* loss of the cyclo-CCHCHCHCH ligand from Rh(cyclo-CCHCHCHCH)(CO)2* to the Rh(211) surface, leaving Rh(CO)2*: harmonic transition-state theory on r2SCAN+rVV10//rev-vdW-DF2 (remark: the same calculation in rev-vdW-DF2 missed its lab check on barriers; the saddle has no imaginary mode on a rigid slab; the barrier may be too low, as DFT didn't follow the whole path; the slab's lower magnetic state isn't used) log10 of the forward rate constant in s⁻¹ (200 °C) 4.9, log10 of the forward rate constant in s⁻¹ (300 °C) 6.2, log10 of the forward rate constant in s⁻¹ (400 °C) 7.2, log10 of the backward rate constant in s⁻¹ (300 °C, per site at unit coverages) 3.3
* inward diffusion of O at the Si-terminated MnP-type RhSi(011) surface, axes b < a < c, 1.3 O atoms/nm², from its most stable site up to 2.15 Å deep to that 2.15 to 4.3 Å deep: rev-vdW-DF2 (remark: not checked against measurements) overall barrier (without zero-point energy) 0.31 eV, zero-point correction to the barrier -0.03 eV, rate prefactor (300 °C) 7.2e+12 s⁻¹
* single iridium adatom at an A-type step, with its square microfacet, on Co(0001): RPBE energy at the step's foot relative to the terrace -0.995 eV
* bare CoSi2(111), ending in a Si-Co-Si trilayer, C atom (bonded to 3 H and Al; one of 2 alike) of intact adsorbed AlMe2Cl, coverage 0.91 per nm²: r2SCAN ΔSCF on r2SCAN+rVV10 geometries (remark: not checked against measurements; at best metastable, as a reacted form is lower) core-level C 1s binding-energy shift (relative to C bonded to 3 H and Al in gaseous AlMe2Cl, after adding the adsorbate-free surface's work function) -2.11 eV, initial-state part of the C 1s shift (relative to C bonded to 3 H and Al in gaseous AlMe2Cl, after adding the adsorbate-free surface's work function) 0.06 eV, final-state (screening) part of the C 1s shift (relative to C bonded to 3 H and Al in gaseous AlMe2Cl, after adding the adsorbate-free surface's work function) -2.17 eV
* reaction Ir(EtCp)(cod)* → Ir(cyclo[C(CHCH3)CHCHCHCH])(cod)* + H* on Ir(111) precovered with 5.6 NH per nm², 1.61 nm² cell, cod: 1,5-cyclooctadiene: RPBE//rev-vdW-DF2 (remark: the layer has a lower arrangement that the search missed; the layer rearranges into a lower form than its reference; the search may have missed a lower arrangement of the layer; the reactant is unbound in this method, so this means little) activation barrier from the adsorbed reactant 1.57 eV
* amorphous indium-gallium oxide (1:2 In:Ga), In atom (with a share of the trapped electrons; neighbours O at 2.01, 2.10 and 2.22 Å; nearest metal Ga at 2.49 Å; 2.19 Å from the defect) at an O vacancy (charge 0; the missing O was bonded to 1 In and 2 Ga; nearest metals Ga at 1.6 Å, Ga at 1.8 Å, In at 2.2 Å, Ga at 3.2 Å and Ga at 3.5 Å): r2SCAN meta-GGA (remark: such values missed their lab check, which had only other elements; a learned potential made the glass) quadrupole coupling C_Q of ¹¹⁵In -492 MHz, field-gradient asymmetry η 0.30
* Zn-site-doped ZnO (P63mc, [Ti]/([Ti]+[Zn]) = 2.78%, N_Ti = 1.2×10²¹ cm⁻³), periodic array of neutral dopants, at the undoped r2SCAN lattice, no spin-orbit coupling: HSE06 on r2SCAN geometries (remark: not checked against measurements) calculated band gap of the undoped host 2.514 eV
* solid Ga(iPr-amd)2Cl, molecular crystal, space group C2/c, 2 formula units per primitive cell: r2SCAN-D4//rev-vdW-DF2 (remark: the same calculation in rev-vdW-DF2 missed its lab check on differences between like compounds) static sublimation energy (no vibrations) 131.5 kJ/mol, sublimation enthalpy at 298 K (estimated as the static energy minus 2RT) 126.5 kJ/mol, D4 dispersion part of the static sublimation energy 83.5 kJ/mol
* Mg at the Σ13 (510)[001] symmetric tilt grain boundary in bcc Mo, substituting for Mo 1.3 Å from the boundary plane, one solute atom per 0.76 nm²: r2SCAN meta-GGA (remark: this method missed its lab check) segregation energy from a substitutional site in bulk Mo (negative if bound) -0.09 eV
* bare TiN(100) against amorphous SiO2 terminated by 4.1 OH per nm², initial uptake of (2,4-dimethylpentadienyl)(ethylcyclopentadienyl)ruthenium after the inhibitor ethanol (100 Pa; a full layer wherever it stays), precursor at 10 Pa: transition-state theory on optB88-vdW//r2SCAN+rVV10 (no better than guessing on published processes) (remark: r2SCAN+rVV10 missed its lab check on sticking probabilities; first steps on ideal surfaces, not a film's selectivity; one patch of a glass that a learned potential made; the limits are for a further step that takes 1 s or no time; the slab has a lower form; this approach missed its lab check on selectivity; uptake on SiO2 is rough; uptake on TiN(100) is rough) lower limit of log10 of the uptake rate on TiN(100) over that on SiO2 (150 °C) -73.7, upper limit of log10 of the uptake rate on TiN(100) over that on SiO2 (150 °C) -69.4
* a-InGaZnO4 obtained at a quenching rate of 3 K ps⁻¹, H atom (neighbours Ga at 1.66 Å (which has 3 O), In at 2.04 Å (4 O); nearest O at 2.69 and 2.80 Å) at an O vacancy holding two H (charge +2; as one H on metal and a hydroxyl; the missing O was bonded to 1 In, 1 Ga and 1 Zn; nearest metals In at 2.0 Å, Ga at 2.0 Å, Zn at 2.5 Å, Zn at 2.9 Å and Ga at 2.9 Å): HSE06 on r2SCAN geometries (remark: such values missed their lab check, which had only other elements; a learned potential made the glass) quadrupole coupling C_Q of ²H 0.080 MHz, field-gradient asymmetry η 0.04
* F atom loss from gaseous HfHF2 to form HfHF: ωB97M-V//ωB97X-D3(BJ) (remark: not checked against measurements; spin-contaminated) bond dissociation energy at 0 K 6.96 eV
* wurtzite zinc oxide [P63mc], V_Zn–Mg_Zn, charge -1, spin 1/2, about Cs symmetry, nucleus: Zn with 4 O at 1.93 to 2.00 Å, 2.0 Å from the atom with the most spin, mean of 2 alike: PBEsol on HSE06 geometries (remark: the isotropic part lacks core polarization) isotropic ⁶⁷Zn hyperfine coupling a -12.6 MHz, axial ⁶⁷Zn hyperfine coupling b (A∥ = a + 2b) -1.71 MHz
* amorphous In-Ga-Zn-O (In:Ga:Zn = 10:1:1), O atom (bonded to 4 In; 3.93 Å from the defect) at interstitial H (charge +1; as a hydroxyl; nearest metals In at 2.5 Å, In at 2.7 Å, Ga at 2.7 Å, In at 2.8 Å and In at 2.9 Å): r2SCAN meta-GGA (remark: not checked against measurements; a learned potential made the glass; includes a lasting rearrangement of the glass; without the cell's charged background, about 0.2 eV higher per unit of positive charge; with the core hole its sign may differ) initial-state O 1s binding-energy shift (relative to its element's mean in the defect-free film) -0.16 eV, initial-state O 1s binding-energy shift (relative to the same atom without the defect) 0.10 eV
* amorphous In-Ga-Zn oxide (In:Ga:Zn = 3:1:2), O atom (bonded to 2 In and 1 Ga; 3.62 Å from the defect) at interstitial H (charge -1; as H on metal; nearest metals In at 1.7 Å, Ga at 2.9 Å, In at 3.0 Å, In at 3.4 Å and In at 3.4 Å): r2SCAN meta-GGA (remark: such values missed their lab check; a learned potential made the glass; usually not the lowest form at this charge) quadrupole coupling C_Q of ¹⁷O 4.54 MHz, field-gradient asymmetry η 0.30
* complex of In(CH3)2Cl with Al(CH3)Cl2 formed when In(CH3)3 and AlCl3 exchange ligands in the gas phase, singlet: PW6B95-D3(BJ)//ωB97X-D3(BJ) (remark: not checked against measurements) enthalpy at 298 K relative to the separated reactants -167.7 kJ/mol
* gas-phase dissociation ZrCpCl2 → ZrCpCl + Cl: CCSD(T)//ωB97X-D3(BJ) (remark: not checked against measurements) bond dissociation energy at 0 K 5.14 eV
* the gas-phase dissociation IrCl2Br⁺ → IrClBr + Cl⁺: ωB97M-V//ωB97X-D3(BJ) (remark: not checked against measurements; a ground state's spin is unsure) dissociation energy at 0 K 5.80 eV
* interstitial Al atom in low-density a-SiO2, mean over cells' lowest sites: DD-PBE0 on r2SCAN geometries (remark: not checked against measurements; the glass is a bond-switching model; charge or spin leaves the guest in some cells) transition level above valence band (+2/+1) 4.45 eV
* reaction GaI3(g) + e⁻ → GaI2(g) + I⁻(g): CCSD(T)//ωB97X-D3(BJ) (remark: not checked against measurements) thermochemical threshold energy at 0 K -0.17 eV
* gas-phase dissociative electron attachment e⁻ + Sn(dmamp) → Sn⁻ + dmamp, dmamp: 1-dimethylamino-2-methyl-2-propoxo: ωB97M-V//ωB97X-D3(BJ) (remark: not checked against measurements) thermochemical threshold energy at 0 K 2.61 eV
* N on O's site in amorphous In-Zn oxide (In:Zn = 1:3), at an O site originally bonded to Zn at 1.97 Å, Zn at 1.99 Å, Zn at 2.06 Å, In at 2.22 Å: HSE06 hybrid DFT (remark: a learned potential made the glass; not checked against measurements, and a related check on crystals missed; one site in one model) reaction energy of filling the O vacancy (negative if favourable) (from ½N2, charge 0 when empty and -1 when filled, Fermi level at the conduction band minimum) 0.04 eV, reaction energy of filling the O vacancy (negative if favourable) (from ½N2, charge +2 when empty and -1 when filled, Fermi level at the conduction band minimum) 0.51 eV
* first transition state in the aqueous cleavage of the Si-O bond of Si(OH)3-OHf(OH)3 (a cluster model of a silicate of Hf) by HF2⁻, 3 further explicit waters, etchant at 1 mol/L, associative path; at this point: Si-F forms and H transfer: B3LYP-D4/C-PCM Si-O distance (bond to the leaving group) 1.643 Å, magnitude of the imaginary frequency 170 cm-1, Si-F distance (forming bond) 2.123 Å, angle between the forming bond and the bond to the leaving group 86 degrees
* [Mn(C6H4N3)(H2O)5]+ in water, octahedral, sextet, ligand bound by 1 ring N; ligand, in any protonation state: benzotriazole: B3LYP-D4/C-PCM with no outer waters (remark: a structure keeps a stray imaginary mode) O-H bond length of the most positive H 0.971 Å, zero-point energy 567.6 kJ/mol, coordination number of Mn 6
* Pt6 cluster adsorbed on monolayer MoS2, unreacted with the surface: rev-vdW-DF2 (remark: the same calculation in r2SCAN+rVV10 missed its lab check) energy of the heaped or upright form less the flat-lying form -1.11 eV
* diffusion of the interstitial H along the Σ7 (321)[-111] symmetric tilt grain boundary in diamond-cubic Si, charge 0: r2SCAN meta-GGA (remark: not checked against measurements) migration barrier (along [-111]) 1.00 eV, migration barrier (along [1-45]) 1.00 eV, migration barrier in the easiest direction minus the bulk's 0.61 eV, migration barrier in the easiest direction minus the bulk's, plus the segregation energy -0.40 eV
* amorphous In-Ga-Zn oxide (In:Ga:Zn = 2:2:1), In atom (with a share of the trapped electrons; neighbours O at 2.11, 2.16 and 2.34 Å; nearest metal Ga at 2.65 Å; 2.75 Å from the defect) at interstitial H (charge -1; as a hydroxyl; nearest metals Ga at 2.3 Å, In at 2.5 Å, In at 2.7 Å, In at 2.9 Å and Zn at 3.2 Å): r2SCAN meta-GGA (remark: not checked against measurements; a learned potential made the glass; metals trap two of the electrons, and in HSE06 such forms are almost never as stable as charge +1; without the cell's charged background, about 0.2 eV higher per unit of positive charge; with the core hole its sign may differ) initial-state In 1s binding-energy shift (relative to its element's mean in the defect-free film) 0.53 eV, initial-state In 1s binding-energy shift (relative to the same atom without the defect) 0.59 eV
* single rhodium adatom at the B-type step edge, with its triangular microfacet, on copper (111): RPBE (remark: the same calculation in r2SCAN+rVV10 missed its lab check on metal adatoms; the adatom is metastable, as it's lower once it enters or rearranges the surface) adsorption energy at the step's foot, from the free atom (negative if bound) -3.937 eV
* amorphous In-Ga-Zn-O (In:Ga:Zn = 1:2:1), In atom (bonded to 5 O; to 6 O without the defect; 3.68 Å from the defect) at an O vacancy holding one H (charge -1; as H on metal; the missing O was bonded to 3 In and 1 Ga; nearest metals Ga at 2.3 Å, In at 2.3 Å, In at 2.4 Å, In at 2.5 Å and Zn at 3.1 Å): r2SCAN meta-GGA (remark: not checked against measurements; a learned potential made the glass; it may ionize in a larger cell; metals trap two of the electrons, and in HSE06 such forms are almost never as stable as charge +1; includes a lasting rearrangement of the glass; without the cell's charged background, about 0.2 eV higher per unit of positive charge; with the core hole its sign may differ) initial-state In 1s binding-energy shift (relative to its element's mean in the defect-free film) 0.22 eV, initial-state In 1s binding-energy shift (relative to the same atom without the defect) -0.07 eV
* SiClI2_ads → SiClI_ads + I_ads on silicon-terminated tetragonal WSi2(112): optB88-vdW//rev-vdW-DF2 (remark: the same calculation in rev-vdW-DF2 missed its lab check) activation barrier from the adsorbed reactant 0.13 eV
* Cu2Al3 [P-3m1], off-center substitutional C at the Cu site: r2SCAN meta-GGA (remark: not checked against measurements; may depend on the cell's size) formation energy relative to that of C's most stable site (extreme Cu-rich limit, where a native defect costs no energy) 0.00 eV, formation energy relative to that of C's most stable site (extreme Al-rich limit, where a native defect costs no energy) 0.00 eV, formation energy relative to that of C's most stable site (chemical potentials midway between their two extremes) 0.00 eV
* polar orthorhombic (Pca21) ZrO2 with Ce on 6.25% of the cation sites, stress-free, one quasi-random Zr30Ce2O64 cell, uniform polarization reversal with the polar and spacer layers swapping roles: r2SCAN meta-GGA (remark: not checked against measurements) switching barrier 31.6 meV per formula unit, energy of the reversed state relative to the start, with the dopants left in place 0.0 meV per formula unit, spontaneous polarization (half the charge switched along c) 48.8 μC/cm²